Computed values

Compound	Symmetry	Case	measured	Theory	Remark	Result
(2-10) LuBi17In6O36 surface	P1, no. 1	-	-	r2SCAN	-	surface energy 0.37 J/m2
Pd5TlSe	P4/mmm	(112) surface	-	r2SCAN	-	surface energy 0.90 J/m2
YNbN2	P6_3/mmc, no. 194	-	-	r2SCANh	-	calculated band gap 0.44 eV
Ca5SiO4(PO4)2	P2_12_12_1, no. 19	-	-	r2SCAN	-	magnetic moment 0.00 μB/atom
(021) Ca2Au3As surface	Cmce, no. 64	-	-	r2SCAN	-	surface energy 0.73 J/m2
YSb3Se6	P2_1/m, no. 11	no spin	-	r2SCAN+rVV10	-	calculated least direct gap 1.00 eV
Th3Si2S	Immm	(103) surface	-	r2SCAN	-	work function 3.27 eV
Ba6Mo3SeO18	R3, no. 146	-	-	HSE06	-	calculated band gap 4.32 eV
Hf15CdSi16	Cm, no. 8	Cd at infinite dilution	-	r2SCAN	with the Cd on Si	heat of solution of the dopant 1.38 eV; heat of solution of the dopant at saturation 1.38 eV; change of volume by one atom of the dopant 9.8 Å³; binding energy of the dopant with a vacancy -0.20 eV
jacutingaite (HgPt2Se3)	-	-	density 10.9 g/cm³ (jacutingaite, synthetic)	r2SCAN+rVV10	-	density 10.92 g/cm³; energy above competing phases -54 meV/atom; cohesive energy 3.94 eV/atom; states at Fermi level 0.11 per eV per atom
chalcopyrite MgSnAs2	-	-	-	HSE06 with spin-orbit coupling where it matters, at 300 K	-	density-of-states mass of the holes in HSE06 0.48 mₑ
Tm2Ni12As7	P-6, no. 174	-	-	r2SCAN	-	shear modulus 52 GPa; Young's modulus 141 GPa
Zn2TeSe	R3m	bands: hse06, direction: fastest, kelvin: 300, field: 100, length: 50	-	ensemble Monte Carlo (on r2SCAN's valleys corrected by HSE06)	-	maximum drift velocity of electrons 1.56 10⁷ cm/s; field at which electrons reach 90% of their maximum velocity 19 kV/cm; field at the electrons' peak velocity 25 kV/cm; fall of the electrons' velocity between the field of its maximum and twice that field 29 %; drift velocity of electrons at 100 kV/cm 0.76 10⁷ cm/s; mean energy of electrons at 100 kV/cm 1.107 eV
Ba4HfO6	R-3c	interstitial H	-	r2SCAN	-	binding energy of one added H atom -1.50 eV; volume that one added H atom takes up 9.0 Å³; change of the cell's net moment with one H atom added 1 μB
RbCu2VS4	Ama2, no. 40	-	-	r2SCAN	no self-trapped carrier was found	hole self-trapping energy 0.00 eV
MnFe6Ga6	R-3m, no. 166	-	-	r2SCAN	the magnetic order is undecided	magnetic moment 1.40 μB/atom